Relaxed structures from a DFT study of the reaction Si-Si + CH3OH → Si-OCH3 + H-Si of one molecule with one Si-Si bond in hydrogenated amorphous silicon, with 10% H (modelled as H12Si108)

They can include metastable forms, forms that only their symmetry keeps from distorting, and reference structures, such as a clean host or a free molecule. Many lattices were held, and may come from another functional. Learned potentials proposed many of the starting structures, and made any amorphous part.

A cell of the film with the gas or its products, at a minimum along the reaction's path (1 C, 16 H, 1 O and 108 Si atoms), relaxed in r2SCAN+rVV10:
126
Lattice="12.8895 0.1706 -0.2173 0.1676 13.565 -0.2378 -0.2162 -0.2357 13.3633" pbc="T T T"
H 11.96 3.631 -0.197
Si 12.363 2.198 -0.111
Si 4.004 9.084 0.185
Si 11.498 10.773 0.221
Si 4.759 13.355 0.217
Si 6.161 6.283 0.42
Si 8.425 5.409 0.578
H 10.958 7.249 0.589
H 0.437 7.925 0.567
Si 9.488 7.481 0.664
Si 0.878 11.188 0.726
H 12.717 6.533 1.029
H 11.253 13.583 1.069
H 1.588 6.694 1.186
Si 7.187 10.045 1.22
Si 8.533 13.436 1.245
Si 3.147 3.499 1.268
H 1.814 4.181 1.28
C 0.595 7.132 1.298
Si 6.53 12.253 1.355
Si 5.679 8.297 1.596
Si 7.108 1.937 1.756
Si 11.975 1.092 1.876
Si 4.739 5.121 1.873
Si 2.739 10.102 1.909
Si 3.157 13.487 1.946
Si 0.93 12.965 2.201
Si 9.054 9.17 2.31
Si 8.159 3.903 2.36
H 12.683 8.499 2.513
Si 10.861 10.662 2.55
O 0.557 7.72 2.622
H 10.907 6.68 2.949
Si 3.358 1.971 3.046
Si 9.646 12.71 3.198
H 12.788 4.825 3.271
Si 3.865 11.742 3.318
Si 3.593 6.418 3.421
Si 2.228 8.257 3.369
Si 5.586 1.542 3.628
Si 6.41 4.873 3.551
Si 5.987 12.685 3.568
Si 10.69 1.166 3.787
Si 4.93 8.368 3.871
Si 9.351 3.007 4.154
Si 10.519 6.869 4.383
Si 8.641 8.268 4.426
Si 12.394 10.511 4.465
Si 0.658 12.406 4.504
Si 6.67 7.018 4.617
Si 7.951 12.122 4.75
Si 0.425 4.762 4.89
Si 2.737 4.866 5.061
Si 5.907 3.314 5.224
Si 2.724 2.45 5.259
Si 2.825 12.144 5.338
Si 10.09 4.819 5.387
Si 1.096 8.565 5.394
Si 12.147 0.825 5.499
Si 12.504 6.969 5.566
Si 7.896 2.306 5.856
Si 8.603 10.157 5.886
Si 0.493 2.682 6.003
H 11.227 4.345 6.237
Si 10.903 10.832 6.246
Si 7.555 0.163 6.673
Si 3.354 0.613 6.714
Si 6.727 6.437 6.874
Si 11.356 13.075 6.926
Si 3.321 10.541 6.968
Si 2.785 8.237 7.106
Si 5.29 4.618 7.173
Si 8.776 5.381 7.173
Si 3.241 5.766 7.16
Si 5.437 0.086 7.722
Si 12.042 7.428 7.839
Si 8.34 3.253 7.906
Si 12.094 9.775 7.949
Si 7.353 10.194 7.942
Si 5.263 11.387 8.091
Si 9.396 13.458 8.082
Si 1.269 10.815 8.236
Si 0.792 3.011 8.323
Si 6.622 8.044 8.608
Si 0.333 12.902 8.596
Si 1.903 0.968 8.68
Si 10.107 6.385 8.744
Si 6.277 3.468 8.976
Si 2.109 4.83 9.078
Si 9.736 1.998 9.233
Si 8.932 11.436 9.307
Si 2.546 8.112 9.493
Si 11.835 3.076 9.602
Si 0.757 6.64 9.647
Si 5.486 1.338 9.713
Si 11.094 10.577 9.93
Si 8.231 7.053 9.957
Si 4.83 7.746 10.134
Si 2.173 10.24 10.271
Si 4.317 11.134 10.251
Si 7.165 4.993 10.522
Si 10.814 5.033 10.538
Si 12.306 12.599 10.481
Si 3.266 1.131 10.647
H 12.507 2.329 10.718
Si 3.312 4.699 11.24
Si 12.217 6.808 11.282
Si 8.955 1.888 11.401
Si 8.058 11.985 11.396
Si 6.937 0.64 11.464
Si 5.289 5.904 11.5
Si 3.393 12.724 11.607
Si 11.025 8.972 11.712
Si 5.075 9.495 11.65
Si 8.924 4.208 11.864
Si 8.811 8.226 11.912
Si 1.297 11.663 11.941
Si 10.79 0.522 12
H 2.341 5.464 12.095
Si 7.263 9.937 12.282
Si 3.609 2.681 12.415
H 0.122 6.101 12.625
Si 9.823 12.438 12.921
H 0.711 1.677 13.14
H 2.856 7.777 13.06
Si 5.568 1.513 13.193

A cell of the film with the gas or its products, at a minimum along the reaction's path (1 C, 16 H, 1 O and 108 Si atoms), relaxed in r2SCAN+rVV10:
126
Lattice="12.8895 0.1706 -0.2173 0.1676 13.565 -0.2378 -0.2162 -0.2357 13.3633" pbc="T T T"
H 11.976 3.646 -0.216
Si 12.362 2.209 -0.122
Si 3.973 9.073 0.163
Si 11.472 10.803 0.201
Si 4.753 13.356 0.207
Si 6.145 6.303 0.414
Si 8.416 5.436 0.574
H 10.99 7.276 0.586
Si 9.509 7.5 0.651
Si 0.848 11.214 0.696
H 12.613 6.104 1.045
H 1.461 6.286 0.953
H 11.232 13.617 1.058
H 1.799 4.051 1.235
Si 7.163 10.049 1.206
Si 8.521 13.452 1.234
Si 3.168 3.458 1.252
Si 6.523 12.261 1.349
Si 5.647 8.312 1.594
Si 7.089 1.942 1.741
C 0.673 6.242 1.7
Si 11.962 1.117 1.869
Si 4.713 5.131 1.861
Si 2.685 10.106 1.856
Si 3.146 13.476 1.929
O 0.522 7.611 2.204
Si 0.913 12.982 2.181
Si 8.128 3.914 2.341
Si 9.045 9.19 2.286
H 0.961 5.589 2.52
H 12.563 7.86 2.473
Si 10.843 10.687 2.526
Si 3.356 1.951 3.044
H 10.946 6.741 2.955
Si 2.104 8.202 3.198
Si 9.636 12.729 3.185
Si 3.84 11.717 3.294
Si 3.574 6.449 3.404
H 12.576 4.684 3.47
Si 6.386 4.882 3.54
Si 5.579 1.534 3.625
Si 5.966 12.673 3.561
Si 10.678 1.191 3.781
Si 4.899 8.389 3.879
Si 9.313 3.013 4.132
Si 10.493 6.892 4.383
Si 8.618 8.291 4.399
Si 12.367 10.516 4.421
Si 0.639 12.411 4.484
Si 6.653 7.029 4.598
Si 7.942 12.137 4.737
Si 0.36 4.722 5.009
Si 2.687 4.876 5.031
Si 5.884 3.324 5.213
Si 2.714 2.459 5.251
Si 10.047 4.832 5.35
Si 1.042 8.544 5.267
Si 2.81 12.159 5.313
Si 12.13 0.827 5.493
Si 12.465 6.974 5.594
Si 7.875 2.323 5.848
Si 8.594 10.173 5.869
Si 0.501 2.648 6.074
H 11.223 4.348 6.141
Si 10.895 10.84 6.221
Si 7.543 0.179 6.661
Si 3.349 0.624 6.703
Si 6.737 6.45 6.859
Si 3.299 10.552 6.934
Si 11.339 13.081 6.915
Si 2.758 8.246 7.012
Si 3.223 5.776 7.13
Si 5.284 4.64 7.159
Si 8.796 5.403 7.181
Si 5.428 0.089 7.709
Si 8.335 3.273 7.893
Si 12.029 7.462 7.861
Si 12.08 9.802 7.935
Si 7.342 10.21 7.922
Si 5.244 11.387 8.07
Si 9.385 13.491 8.07
Si 1.257 10.83 8.212
Si 0.808 3.007 8.375
Si 6.625 8.058 8.592
Si 0.324 12.918 8.577
Si 1.913 0.963 8.685
Si 10.119 6.395 8.777
Si 6.271 3.486 8.965
Si 2.103 4.857 9.078
Si 9.735 2.032 9.228
Si 8.909 11.47 9.285
Si 2.539 8.132 9.423
Si 11.836 3.107 9.637
Si 5.489 1.347 9.697
Si 0.753 6.672 9.656
Si 11.068 10.627 9.899
Si 8.223 7.069 9.953
Si 4.816 7.751 10.095
Si 2.164 10.246 10.242
Si 4.306 11.138 10.233
Si 7.161 5.008 10.518
Si 12.296 12.629 10.462
Si 3.276 1.123 10.641
Si 10.857 5.084 10.607
H 12.486 2.329 10.742
Si 3.309 4.707 11.234
Si 12.227 6.944 11.314
Si 6.938 0.653 11.449
Si 8.95 1.914 11.394
Si 8.043 11.995 11.384
Si 5.279 5.923 11.488
Si 5.048 9.488 11.627
Si 3.391 12.72 11.599
Si 10.987 9.043 11.677
Si 8.924 4.234 11.867
Si 8.798 8.249 11.904
Si 1.284 11.674 11.913
Si 10.779 0.543 11.991
H 2.326 5.451 12.094
Si 7.232 9.945 12.268
Si 3.62 2.68 12.393
H 0.142 6.528 12.742
Si 9.808 12.458 12.907
H 0.708 1.67 13.13
H 2.827 7.755 13.054
Si 5.565 1.512 13.174

A cell of the film after the reaction (1 C, 16 H, 1 O and 108 Si atoms), relaxed in r2SCAN+rVV10:
126
Lattice="12.8895 0.1706 -0.2173 0.1676 13.565 -0.2378 -0.2162 -0.2357 13.3633" pbc="T T T"
Si 12.377 2.167 -0.207
Si 3.961 9.033 0.081
Si 11.445 10.816 0.065
Si 4.759 13.322 0.128
Si 6.204 6.183 0.326
Si 8.465 5.347 0.507
H 10.995 7.157 0.515
Si 9.524 7.422 0.574
Si 0.852 11.171 0.652
H 11.215 13.579 0.973
Si 7.133 9.985 1.125
Si 8.47 13.475 1.089
Si 3.154 3.442 1.18
H 1.848 4.173 1.192
Si 6.516 12.214 1.265
Si 5.661 8.204 1.421
H 0.367 8.557 1.596
Si 7.07 1.94 1.653
Si 11.955 1.07 1.777
Si 4.79 5.017 1.779
Si 2.752 10.09 1.822
Si 3.159 13.476 1.851
H 11.629 8.404 2.031
Si 0.937 12.97 2.088
Si 8.989 9.116 2.202
Si 8.202 3.855 2.292
C 12.694 8.4 2.262
Si 10.564 10.841 2.278
H 0.107 7.207 2.736
Si 3.358 1.944 2.983
H 10.872 6.527 2.952
Si 9.509 12.815 3.069
H 12.852 4.789 3.235
Si 3.865 11.737 3.227
Si 3.567 6.246 3.298
Si 5.59 1.504 3.543
Si 6.443 4.8 3.48
Si 2.703 8.359 3.507
Si 5.984 12.657 3.479
O 0.086 9.072 3.591
Si 10.706 1.149 3.711
Si 5.039 8.179 3.703
Si 12.127 10.589 3.941
Si 9.392 2.989 4.095
Si 8.672 8.219 4.345
Si 10.562 6.816 4.382
Si 0.656 12.335 4.359
Si 6.741 6.902 4.6
Si 7.932 12.091 4.673
Si 0.458 4.687 4.867
Si 2.777 4.781 5.046
Si 2.73 2.365 5.206
Si 5.946 3.242 5.153
Si 2.811 12.012 5.264
Si 12.167 0.733 5.401
Si 10.119 4.773 5.378
Si 1.409 8.282 5.462
Si 12.571 6.892 5.565
H 0.91 9.669 5.718
Si 7.939 2.247 5.777
Si 8.625 10.114 5.785
Si 0.505 2.597 5.947
Si 10.977 10.672 6.035
H 11.26 4.262 6.2
Si 7.568 0.114 6.606
Si 3.349 0.505 6.63
Si 11.399 12.922 6.789
Si 6.769 6.34 6.858
Si 3.36 10.415 6.918
Si 5.359 4.487 7.13
Si 8.834 5.31 7.185
Si 3.345 5.634 7.161
Si 2.981 8.039 7.186
Si 5.444 0.02 7.643
Si 8.4 3.161 7.833
Si 12.123 7.353 7.848
Si 12.137 9.698 7.833
Si 7.369 10.13 7.846
Si 5.281 11.321 8.017
Si 9.452 13.37 7.967
Si 1.313 10.706 8.185
Si 0.816 2.94 8.263
Si 6.649 7.982 8.55
Si 0.364 12.798 8.493
Si 1.909 0.884 8.591
Si 10.179 6.329 8.747
Si 6.349 3.364 8.922
Si 2.136 4.748 9.046
Si 9.807 1.912 9.141
Si 8.942 11.374 9.206
Si 2.617 8.01 9.525
Si 5.487 1.268 9.634
Si 11.881 3.03 9.564
Si 0.812 6.566 9.694
Si 11.104 10.522 9.8
Si 8.267 7.003 9.893
Si 4.893 7.674 10.122
Si 2.206 10.156 10.223
Si 4.343 11.074 10.181
Si 7.225 4.923 10.442
Si 12.32 12.537 10.381
Si 3.262 1.063 10.556
Si 10.904 5 10.566
H 12.572 2.259 10.651
Si 3.342 4.629 11.181
Si 8.974 1.84 11.293
Si 8.056 11.943 11.286
Si 6.946 0.595 11.374
Si 5.34 5.8 11.424
Si 12.287 6.813 11.378
Si 3.399 12.663 11.525
Si 11.027 8.956 11.611
Si 5.1 9.447 11.592
Si 8.971 4.15 11.799
Si 8.828 8.184 11.84
Si 10.819 0.498 11.884
Si 1.304 11.598 11.861
H 2.395 5.422 12.037
Si 7.284 9.899 12.206
Si 3.591 2.606 12.327
Si 9.805 12.456 12.785
H 0.11 6.349 12.875
H 2.764 7.771 12.958
Si 5.558 1.484 13.087
H 0.729 1.628 13.069
H 11.775 3.367 13.056

A cell of the film with the gas or its products, at a minimum along the reaction's path (1 C, 16 H, 1 O and 108 Si atoms), relaxed in r2SCAN+rVV10:
126
Lattice="13.0923 -0.1068 0.4186 -0.1023 13.1515 -0.1951 0.4196 -0.1973 13.6696" pbc="T T T"
H 6.908 0.513 0.422
Si 9.172 2.691 0.406
Si 2.038 6.053 0.393
H 3.389 3.35 0.454
Si 8.814 10.194 0.549
Si 12.26 4.744 0.596
Si 4.501 8.536 0.626
Si 4.933 10.837 0.639
Si 9.499 12.344 1.114
Si 11.347 2.726 1.367
Si 5.858 5.104 1.36
Si 3.533 4.442 1.467
Si 0.114 6.373 1.713
Si 3.085 11.805 1.695
Si 11.761 12.384 1.72
Si 6.824 10.634 1.828
Si 7.84 3.907 1.882
Si 12.908 10.239 1.935
Si 9.281 5.82 2.024
Si 7.795 7.574 1.971
Si 9.647 8.982 2.334
Si 11.862 8.244 2.609
Si 4.299 7.978 2.902
Si 8.058 12.212 2.902
Si 3.293 0.689 3.134
Si 1.447 10.835 3.111
Si 6.098 6.556 3.177
Si 2.777 3.075 3.336
Si 11.662 2.601 3.704
Si 5.826 9.549 3.706
Si 12.117 0.275 4.043
Si 0.748 6.04 3.977
Si 1.196 13.016 3.962
Si 7.774 2.984 4.066
Si 9.247 10.574 4.068
Si 0.57 3.672 4.222
Si 10 6.04 4.341
Si 7.342 0.712 4.489
Si 2.725 7.393 4.537
Si 5.023 0.186 4.792
Si 11.954 7.333 4.793
Si 9.898 3.757 4.859
Si 1.578 9.387 4.974
Si 7.69 9.223 5.167
Si 10.618 12.089 5.243
Si 4.897 11.07 5.256
Si 3.808 3.364 5.422
Si 6.172 3.865 5.52
Si 6.338 6.157 5.459
Si 8.485 7.145 5.867
Si 1.966 12.838 6.144
Si 8.769 0.094 6.277
Si 4.278 6.904 6.391
Si 2.862 10.705 6.368
Si 3.869 1.249 6.506
Si 12.649 8.801 6.516
Si 6.394 10.218 6.829
Si 12.905 3.393 6.938
Si 3.121 4.94 7.048
Si 11.612 10.921 7.032
Si 10.543 3.576 7.086
Si 8.961 1.953 7.684
Si 6.943 3.262 7.651
Si 7.889 11.727 7.684
Si 0.871 5.268 7.766
Si 13.2 12.498 7.878
Si 5.413 8.378 7.977
Si 9.209 7.952 8.098
Si 9.647 10.308 8.248
Si 5.153 1.934 8.348
Si 13.062 1.614 8.44
Si 13.009 7.303 8.388
Si 2.449 10.2 8.678
H 4.492 6.28 8.768
H 7.476 12.566 8.839
Si 3.628 3.586 8.903
Si 10.302 4.749 9.129
Si 7.229 7.296 9.207
H 5.291 12.068 9.332
H 5.462 0.956 9.42
Si 6.804 4.977 9.406
Si 1.657 2.482 9.464
Si 10.906 6.959 9.455
Si 1.038 11.898 9.454
Si 1.355 8.287 9.609
Si 4.284 9.303 9.758
Si 9.195 1.632 9.968
Si 4.535 5.433 10.042
Si 0.75 4.535 10.145
Si 11.534 1.602 10.202
H 7.084 10.841 10.431
Si 5.61 11.068 10.387
H 3.662 0.33 10.465
Si 8.578 3.931 10.505
Si 9.986 10.803 10.506
Si 2.205 0.589 10.672
Si 11.625 3.798 10.82
Si 3.34 7.42 10.813
Si 12.27 11.079 11.086
H 6.086 2.779 11.182
Si 9.385 -0.178 11.482
Si 7.314 7.906 11.581
H 4.49 2.213 11.743
H 6.256 8.957 11.746
Si 13.049 8.99 11.823
Si 11.104 7.587 11.883
Si 11.709 0.073 12.027
C 5.343 2.859 11.978
O 4.946 4.239 12.046
Si 9.317 9.097 12.039
Si 9.897 4.109 12.415
Si 1.446 4.518 12.409
Si 4.816 11.823 12.411
H 2.099 3.173 12.501
H 4.142 4.286 12.599
H 5.235 0.108 12.866
H 5.794 2.547 12.928
Si 1.907 0.577 12.961
Si 3.027 7.869 13.088
Si 1.389 9.57 13.214
Si 2.595 11.594 13.169
Si 8.748 0.379 13.616
Si 10.856 5.852 13.584
H 2.906 1.408 13.697
Si 6.786 6.94 13.762
Si 12.793 0.688 14.006

A cell of the film with the gas or its products, at a minimum along the reaction's path (1 C, 16 H, 1 O and 108 Si atoms), relaxed in r2SCAN+rVV10:
126
Lattice="13.0923 -0.1068 0.4186 -0.1023 13.1515 -0.1951 0.4196 -0.1973 13.6696" pbc="T T T"
H 2.465 1.628 0.057
Si 6.343 7.18 0.098
H 6.901 0.509 0.45
Si 9.149 2.721 0.419
H 3.399 3.376 0.415
Si 2.028 6.073 0.368
Si 12.236 4.784 0.599
Si 4.472 8.566 0.64
Si 8.794 10.228 0.56
Si 4.908 10.863 0.65
Si 9.488 12.374 1.126
Si 11.328 2.763 1.373
Si 3.529 4.474 1.422
Si 5.843 5.142 1.365
Si 0.112 6.409 1.71
Si 3.063 11.839 1.706
Si 11.747 12.421 1.73
Si 6.801 10.669 1.836
Si 7.819 3.941 1.896
Si 9.255 5.856 2.036
Si 7.771 7.611 1.983
Si 12.885 10.274 1.951
Si 9.63 9.013 2.343
Si 11.846 8.273 2.614
Si 4.272 8.016 2.918
Si 8.037 12.247 2.909
Si 3.275 0.723 3.146
Si 1.425 10.873 3.124
Si 6.07 6.593 3.184
Si 2.771 3.113 3.32
Si 11.645 2.639 3.709
Si 5.804 9.588 3.717
Si 0.731 6.076 3.979
Si 1.176 13.056 3.973
Si 12.097 0.314 4.052
Si 7.752 3.022 4.083
Si 9.229 10.61 4.074
Si 0.558 3.708 4.221
Si 9.978 6.075 4.351
Si 7.322 0.747 4.498
Si 2.701 7.432 4.556
Si 5.003 0.226 4.81
Si 11.934 7.365 4.797
Si 9.879 3.791 4.865
Si 1.554 9.427 4.987
Si 7.673 9.258 5.171
Si 4.875 11.108 5.268
Si 10.597 12.128 5.252
Si 3.788 3.404 5.42
Si 6.152 3.903 5.543
Si 6.317 6.194 5.467
Si 8.464 7.181 5.877
Si 1.945 12.886 6.155
Si 8.747 0.132 6.287
Si 4.26 6.939 6.406
Si 2.836 10.751 6.376
Si 3.853 1.294 6.528
Si 12.62 8.837 6.519
Si 6.379 10.255 6.832
Si 12.885 3.429 6.94
Si 3.089 4.973 7.046
Si 11.588 10.957 7.039
Si 10.522 3.609 7.092
Si 8.934 1.993 7.694
Si 6.914 3.304 7.68
Si 7.87 11.765 7.693
Si 0.845 5.309 7.766
Si 13.178 12.534 7.887
Si 5.4 8.424 7.987
Si 9.179 7.984 8.113
Si 9.624 10.343 8.259
Si 13.04 1.65 8.444
Si 5.124 1.988 8.386
Si 12.977 7.342 8.391
Si 2.419 10.254 8.684
H 4.488 6.325 8.806
H 7.453 12.603 8.848
Si 3.591 3.636 8.914
Si 10.269 4.788 9.129
Si 7.199 7.327 9.231
H 5.282 12.13 9.353
H 5.43 1.016 9.462
Si 1.632 2.514 9.47
Si 6.765 5.002 9.465
Si 10.879 6.995 9.464
Si 1.014 11.952 9.472
Si 1.311 8.348 9.608
Si 4.262 9.365 9.753
Si 9.18 1.664 9.974
Si 0.722 4.571 10.14
Si 4.466 5.488 10.068
Si 11.515 1.636 10.207
H 7.062 10.883 10.448
Si 5.591 11.12 10.399
H 3.652 0.345 10.458
Si 8.56 3.957 10.52
Si 9.964 10.842 10.514
Si 2.208 0.632 10.683
Si 11.595 3.834 10.82
Si 3.289 7.503 10.812
Si 12.245 11.123 11.096
Si 9.365 -0.141 11.492
Si 7.288 7.959 11.594
H 6.543 1.863 11.711
O 4.71 2.748 11.708
H 6.224 9.004 11.76
Si 13.015 9.032 11.834
Si 11.076 7.621 11.891
Si 11.689 0.115 12.037
Si 9.294 9.138 12.048
C 5.966 2.547 12.342
H 4.092 3.108 12.366
H 6.52 3.495 12.447
Si 9.877 4.14 12.427
Si 1.417 4.552 12.403
Si 4.78 11.843 12.426
H 2.022 3.186 12.504
H 5.176 0.123 12.902
Si 1.893 0.613 12.968
Si 2.999 7.906 13.097
Si 1.357 9.603 13.226
Si 2.563 11.623 13.181
H 5.856 2.095 13.337
Si 8.735 0.403 13.631
Si 10.828 5.888 13.595
Si 12.778 0.725 14.014

A cell of the film with the gas or its products, at a minimum along the reaction's path (1 C, 16 H, 1 O and 108 Si atoms), relaxed in r2SCAN+rVV10:
126
Lattice="13.0923 -0.1068 0.4186 -0.1023 13.1515 -0.1951 0.4196 -0.1973 13.6696" pbc="T T T"
Si 2.058 6.039 0.341
H 6.908 0.516 0.432
Si 9.175 2.716 0.382
H 3.403 3.316 0.401
Si 8.774 10.198 0.521
Si 12.254 4.789 0.574
Si 4.428 8.498 0.621
Si 4.882 10.775 0.664
Si 9.473 12.347 1.078
Si 5.849 5.095 1.321
Si 11.348 2.768 1.357
Si 3.549 4.42 1.392
Si 0.145 6.408 1.687
Si 3.058 11.827 1.686
Si 11.731 12.4 1.688
Si 6.793 10.628 1.817
Si 7.836 3.925 1.852
Si 12.882 10.257 1.922
Si 9.254 5.852 2.001
Si 7.754 7.594 1.966
Si 9.626 8.988 2.3
Si 11.847 8.255 2.578
Si 4.261 7.954 2.919
Si 8.025 12.224 2.867
Si 3.275 0.728 3.127
Si 1.42 10.856 3.094
Si 6.069 6.537 3.162
Si 2.804 3.148 3.363
Si 11.663 2.631 3.693
Si 5.79 9.549 3.693
Si 1.164 13.048 3.919
Si 12.087 0.296 4.011
Si 7.772 3.003 4.036
Si 0.732 6.069 3.967
Si 9.223 10.586 4.027
Si 0.576 3.705 4.214
Si 9.979 6.063 4.317
Si 7.324 0.731 4.461
Si 2.708 7.401 4.591
Si 5.002 0.207 4.771
Si 9.896 3.783 4.838
Si 11.927 7.356 4.76
Si 1.549 9.409 4.956
Si 7.671 9.237 5.137
Si 4.87 11.09 5.235
Si 10.594 12.095 5.204
Si 3.82 3.431 5.492
Si 6.184 3.885 5.505
Si 6.331 6.177 5.455
Si 8.467 7.165 5.849
Si 1.916 12.9 6.102
Si 8.759 0.103 6.239
Si 2.811 10.777 6.313
Si 4.3 6.933 6.448
Si 3.849 1.274 6.483
Si 12.608 8.827 6.477
Si 6.384 10.241 6.797
Si 12.944 3.463 6.936
Si 11.569 10.941 7.01
Si 10.578 3.604 7.055
Si 3.227 4.979 7.253
Si 9.005 1.958 7.637
Si 6.972 3.219 7.601
Si 7.871 11.755 7.658
Si 0.916 5.326 7.815
Si 13.146 12.555 7.834
Si 5.391 8.444 7.988
Si 9.137 7.95 8.099
Si 9.605 10.317 8.239
Si 5.177 1.893 8.3
Si 12.966 7.349 8.35
Si 13.091 1.673 8.421
Si 2.374 10.351 8.607
H 7.462 12.597 8.812
Si 3.739 3.535 9.082
Si 10.369 4.765 9.102
Si 7.142 7.267 9.218
H 5.52 0.881 9.327
Si 6.855 4.906 9.329
Si 10.871 6.988 9.424
Si 0.955 11.997 9.437
H 5.367 12.238 9.435
Si 1.695 2.503 9.455
Si 1.163 8.523 9.546
Si 4.223 9.495 9.67
Si 9.243 1.652 9.918
H 3.594 6.495 10.004
Si 11.57 1.657 10.185
Si 0.789 4.554 10.152
H 3.622 0.297 10.44
Si 8.646 3.939 10.439
Si 5.614 11.154 10.415
H 7.069 10.833 10.45
Si 9.928 10.84 10.493
Si 2.181 0.62 10.678
Si 3.087 7.732 10.661
Si 11.667 3.847 10.817
Si 5.054 4.5 10.789
Si 12.198 11.17 11.082
Si 9.361 -0.131 11.459
H 6.592 1.792 11.528
H 4.658 5.682 11.588
Si 7.243 7.913 11.576
H 4.824 1.647 11.734
H 6.155 8.938 11.707
Si 12.937 9.096 11.828
Si 11.047 7.62 11.854
Si 11.679 0.155 12.018
O 5.584 3.551 12.026
Si 9.243 9.116 12.005
C 5.723 2.151 12.104
Si 9.907 4.132 12.385
Si 1.456 4.501 12.411
H 2.045 3.131 12.521
Si 4.782 11.766 12.46
Si 1.896 0.592 12.964
Si 2.977 7.865 13.011
H 5.215 0 13.061
H 5.868 1.896 13.158
Si 1.341 9.579 13.194
Si 2.551 11.595 13.164
Si 8.736 0.407 13.6
Si 10.836 5.885 13.566
H 2.905 1.402 13.705
Si 6.747 6.946 13.758
Si 12.78 0.724 13.999

A cell of the film after the reaction (1 C, 16 H, 1 O and 108 Si atoms), relaxed in r2SCAN+rVV10:
126
Lattice="13.0923 -0.1068 0.4186 -0.1023 13.1515 -0.1951 0.4196 -0.1973 13.6696" pbc="T T T"
Si 6.33 7.192 0.115
H 3.44 3.408 0.345
Si 2.05 6.093 0.338
Si 9.17 2.742 0.404
H 6.923 0.528 0.461
Si 8.78 10.224 0.537
Si 12.258 4.81 0.585
Si 4.45 8.58 0.633
Si 4.904 10.874 0.653
Si 9.494 12.367 1.096
Si 11.346 2.791 1.365
Si 3.545 4.477 1.382
Si 5.847 5.155 1.379
Si 0.144 6.436 1.694
Si 3.053 11.862 1.679
Si 11.747 12.431 1.703
Si 6.801 10.676 1.829
Si 7.834 3.96 1.881
Si 12.886 10.288 1.921
Si 9.259 5.877 2.021
Si 7.767 7.623 1.987
Si 9.633 9.019 2.319
Si 11.853 8.286 2.586
Si 4.264 8.019 2.923
Si 8.046 12.256 2.885
Si 3.269 0.754 3.11
Si 1.424 10.882 3.093
Si 6.069 6.604 3.195
Si 2.799 3.169 3.328
Si 11.661 2.653 3.7
Si 5.804 9.593 3.705
Si 1.168 13.072 3.922
Si 12.089 0.321 4.027
Si 0.741 6.096 3.971
Si 9.23 10.613 4.049
Si 7.769 3.034 4.064
Si 0.576 3.729 4.211
Si 9.983 6.088 4.336
Si 7.327 0.757 4.473
Si 2.711 7.444 4.588
Si 5 0.229 4.746
Si 11.935 7.38 4.769
Si 9.897 3.806 4.85
Si 1.547 9.443 4.962
Si 7.677 9.264 5.157
Si 4.875 11.121 5.246
Si 10.597 12.122 5.227
Si 3.811 3.459 5.452
Si 6.179 3.915 5.536
Si 6.328 6.207 5.478
Si 8.467 7.188 5.871
Si 1.915 12.916 6.104
Si 8.755 0.126 6.258
Si 2.819 10.796 6.326
Si 3.841 1.296 6.443
Si 4.293 6.976 6.449
Si 12.612 8.849 6.488
Si 6.382 10.262 6.816
Si 12.93 3.467 6.932
Si 11.561 10.948 7.028
Si 10.567 3.617 7.067
Si 3.181 5.022 7.176
Si 6.951 3.238 7.644
Si 8.989 1.98 7.662
Si 7.873 11.772 7.676
Si 0.892 5.34 7.798
Si 13.15 12.554 7.846
Si 5.388 8.461 8.012
Si 9.114 7.941 8.137
Si 5.153 1.883 8.264
Si 9.594 10.318 8.26
Si 13.045 1.667 8.412
Si 12.969 7.366 8.359
Si 2.384 10.348 8.622
H 7.471 12.618 8.828
Si 3.658 3.524 8.923
Si 10.372 4.786 9.11
H 5.434 0.882 9.315
Si 7.108 7.243 9.26
Si 1.659 2.492 9.42
Si 6.79 4.871 9.441
Si 10.876 7.006 9.444
Si 0.977 12.009 9.445
H 5.375 12.246 9.408
Si 1.223 8.484 9.557
Si 4.236 9.519 9.701
Si 9.224 1.664 9.943
Si 0.794 4.557 10.136
Si 11.549 1.658 10.195
H 3.797 6.478 10.208
Si 5.621 11.193 10.421
H 3.655 0.339 10.461
Si 8.663 3.959 10.453
H 7.076 10.871 10.467
Si 9.939 10.856 10.507
Si 2.211 0.645 10.674
Si 4.919 4.208 10.741
Si 3.163 7.733 10.717
Si 11.672 3.851 10.817
Si 12.217 11.17 11.082
Si 9.367 -0.12 11.482
O 5.222 2.752 11.472
Si 7.246 7.942 11.598
H 6.176 8.985 11.732
H 4.56 5.17 11.827
Si 12.971 9.091 11.821
Si 11.062 7.636 11.87
Si 11.688 0.153 12.029
Si 9.259 9.133 12.023
H 6.932 1.786 12.076
C 6.233 2.548 12.444
Si 9.925 4.148 12.398
Si 1.449 4.548 12.405
Si 4.79 11.88 12.445
H 2.057 3.188 12.521
H 6.796 3.47 12.655
H 5.18 0.158 12.939
Si 1.901 0.644 12.957
Si 2.995 7.927 13.046
Si 1.351 9.626 13.194
Si 2.559 11.645 13.155
H 5.782 2.194 13.378
Si 8.751 0.421 13.627
Si 10.841 5.905 13.583
H 2.908 1.455 13.702
Si 12.786 0.75 14.004
